DFT results

At the B3LYP-D4/C-PCM level, the transition state in the aqueous cleavage of the Ta-O bond of TaO(OH)2-OTaO(OH)2 (a cluster model of Ta2O5) by water (2 further explicit waters, in pure water, hydrolysis; at this point: Ta-O breaks) shows an internuclear distance of the scissile Ta–O bond to the leaving group of 3.066 Å and an imaginary frequency magnitude of 74 cm-1.
At the ωB97X-D3(BJ) level, the gas-phase ligand exchange Ta(CH3O)5 + Al(CH3)3 → Ta(CH3O)4(CH3) + Al(CH3O)(CH3)2 shows a Ta–O interatomic distance for the bond that reacts in the first reactant of 1.92 Å, a Mayer's bond order for the reacting tantalum-oxygen bond in the first-listed reactant of 1.05, a Hirshfeld charge q_Ta in reactant 1 of 0.87 e, an Al–C bond length (reacting bond, second reactant) of 1.96 Å, a MBO(Al–C) for the reacting bond in the second reactant of 1.05 and a charge on the aluminum centre in the second reactant by Hirshfeld partitioning of 0.59 e.